DFT results

cubic BaNbO3, Nb-site Mn (MnNb), 12.5% Mn
functional: GGA-PBEsol
remark: doubtful
net μ_spin per cell: 3 μB

LiLa2FeO6 (space group R-3), Fe-site Bi (BiFe), 1 in 4
functional: vdW-DF-C09
remark: not the ground state
net μ_spin per cell: 9 μB
maximum atom-resolved spin moment: 2.261 μB

Al4PAsSb2 (space group R3m), neutral Al-on-Sb antisite defect (AlSb) (site 2 of 2), 32-atom cell
functional: WC
remark: doubtful
net μ_spin per cell: 0.000 μB

Cs2TeCl4Br2 (space group I4/mmm), neutral Br-site vacancy (VBr), 36-atom cell
functional: GGA-PBEsol
net μ_spin per cell: 1 μB
maximum atom-resolved spin moment: 0.311 μB

BeCu2SiTe4 (space group I-42m), Cu-site Mn (MnCu), 1 in 8
functional: LDA
remark: doubtful: the moment doesn't fit the electron count, so bands are partly filled on this k-mesh
net μ_spin per cell: 4.48 μB
maximum atom-resolved spin moment: 3.898 μB

FeCl3 (ferric chloride) (space group P1), Cl-site S (SCl) (site 3 of 6), 1 in 24
functional: r2SCAN+D3(BJ)
net μ_spin per cell: 1 μB
maximum atom-resolved spin moment: 3.796 μB

wurtzite InP (space group P63mc), Mn substituting for In, 1 in 18
functional: r²SCAN
net μ_spin per cell: 4 μB
maximum atom-resolved spin moment: 4.002 μB

BiTe (bismuth monotelluride) (space group P-3m1), Bi-site Sr (SrBi) (site 3 of 3), 1 in 18
functional: SCAN+rVV10
remark: doubtful: the moment doesn't fit the electron count, so bands are partly filled on this k-mesh
net μ_spin per cell: 0.750 μB
maximum atom-resolved spin moment: 0.060 μB

CoI3 (space group C2/m), I-site Te (TeI) (site 1 of 2), 1 in 24
functional: PBEsol+SOC
net μ_spin per cell: 0.946 μB
maximum atom-resolved spin moment: 0.214 μB
maximum absolute site-resolved orbital moment m_orb: 0.062 μB

PrBi2O4Br (space group P4/mmm), neutral Br-on-Bi antisite, 32-atom cell
functional: HSEsol
net μ_spin per cell: 4 μB
maximum atom-resolved spin moment: 1.110 μB

Mg3CdTe4 (space group P-4m2), Te-site Bi (BiTe) (next to 2 Cd and 2 Mg), 1 in 16
functional: r2SCAN+rVV10
remark: doubtful
net μ_spin per cell: 0.333 μB
maximum atom-resolved spin moment: 0.110 μB

Mg3CdF8 (space group Cmmm), neutral Mg-site vacancy (VMg) (site 2 of 2), 24-atom cell
functional: GGA-PBEsol
net μ_spin per cell: 2 μB
maximum atom-resolved spin moment: 0.327 μB

red lead (Pb3O4), Pb-site Tl (TlPb) (3-fold site), 1 in 12
functional: N12
net μ_spin per cell: 0.999 μB
maximum atom-resolved spin moment: 0.222 μB

AgZn2AlS4 (space group I-42m), Zn-site Au (AuZn), 1 in 8
functional: r2SCAN+rVV10
net μ_spin per cell: 1 μB
maximum atom-resolved spin moment: 0.226 μB

Y2Sc2GaN5 (space group R3m), Sc-site Pb (PbSc) (site 2 of 2), 1 in 6
functional: GGA-PBEsol
remark: doubtful
net μ_spin per cell: 0.401 μB
maximum atom-resolved spin moment: 0.074 μB

alpha-MoO3 (space group Pnma), Fe substituting for Mo, 6.25% Fe
functional: r2SCAN+rVV10
remark: doubtful: the cells may differ in a second way, such as a distortion that only some of them made, so their differences needn't come from the stated change
net μ_spin per cell: 4 μB
maximum atom-resolved spin moment: 3.184 μB

wurtz-stannite MgCu2SiSe4, Si-site Bi (BiSi), 1 in 4
functional: GGA-PBEsol
remark: doubtful
net μ_spin per cell: 0.200 μB
maximum atom-resolved spin moment: 0.021 μB

Ga3P2As (space group P6_3mc), Ga-site Hg (HgGa) (next to 1 As and 3 P), 1 in 24
functional: TASK
remark: doubtful: the moment doesn't fit the electron count, so bands are partly filled on this k-mesh
net μ_spin per cell: 0.556 μB
maximum atom-resolved spin moment: 0.065 μB

Ba2Ag2NiO2Se2 (space group I4/mmm), Sb substituting for Se, 1 in 8
functional: HSE
remark: doubtful: the cells may be in different spin or electronic states, so their differences needn't come from the stated change
net μ_spin per cell: 6.013 μB

OsCl4 (osmium tetrachloride) (space group Cmmm), Os-site Bi (BiOs), 1 in 6
functional: LDA
net μ_spin per cell: 2.993 μB
maximum atom-resolved spin moment: 1.348 μB

Bi2FeAlO6 (space group R-3), neutral Al-on-Fe antisite, 40-atom cell
functional: r2SCAN+rVV10
remark: not the ground state
net μ_spin per cell: 15 μB
maximum atom-resolved spin moment: 4.048 μB

RbNa5As2 (space group Immm), neutral Rb-site vacancy (VRb), 32-atom cell
functional: GGA-PBEsol
remark: doubtful: the moment doesn't fit the electron count, so bands are partly filled on this k-mesh
net μ_spin per cell: 0.507 μB
maximum atom-resolved spin moment: 0.036 μB

Sc4Al3N7 (space group C2/m), neutral Al-site vacancy (VAl) (site 2 of 2), 42-atom cell
functional: r2SCAN+rVV10
remark: doubtful: the moment doesn't fit the electron count, so bands are partly filled on this k-mesh
net μ_spin per cell: 1.468 μB
maximum atom-resolved spin moment: 0.247 μB

V4O3F5 (space group Imm2), vanadium-site Zr (Zr_V) (next to 3 F and 3 O), 1 in 12
functional: HISS
net μ_spin per cell: 26 μB

Ba3SiO5 (space group I4/mcm), Cd substituting for Si, 1 in 4
functional: r²SCAN
net μ_spin per cell: 2 μB
maximum atom-resolved spin moment: 0.336 μB

BaOsO3 (space group Pm-3m), Sb substituting for Os, 1 in 7
functional: HISS
net μ_spin per cell: 13 μB
maximum atom-resolved spin moment: 1.281 μB

SrTiVO5 (space group C2/c), Sr-site Rb (Rb_Sr), 1 in 4
functional: r²SCAN
net μ_spin per cell: 3 μB

Rb4SSe (space group R-3m), Rb-site Sr (SrRb) (10-fold site), 1 in 16
functional: r²SCAN
remark: doubtful: the moment doesn't fit the electron count, so bands are partly filled on this k-mesh
net μ_spin per cell: 0.750 μB
maximum atom-resolved spin moment: 0.071 μB

MgGa2SiN4 (space group I-42m), Ga-site Cd (CdGa), 1 in 10
functional: MS0
net μ_spin per cell: 1 μB
maximum atom-resolved spin moment: 0.133 μB

Ca2Ga2O5 (space group Ima2), Ga-site Cd (CdGa) (4-fold site), 25% Cd
functional: r²SCAN
remark: doubtful: the moment doesn't fit the electron count, so bands are partly filled on this k-mesh
net μ_spin per cell: 0.625 μB
maximum atom-resolved spin moment: 0.166 μB

Ba3Rh2BiO9 (space group P-3m1), neutral Ba-site vacancy (VBa) (site 2 of 2), 30-atom cell
functional: r2SCAN+rVV10
remark: doubtful: the moment doesn't fit the electron count, so bands are partly filled on this k-mesh
net μ_spin per cell: 7.873 μB
maximum atom-resolved spin moment: 1.028 μB

YCuOSe (space group P4/nmm), Cu-site Ni (NiCu), 1 in 8
functional: r²SCAN
net μ_spin per cell: 1 μB
maximum atom-resolved spin moment: 0.735 μB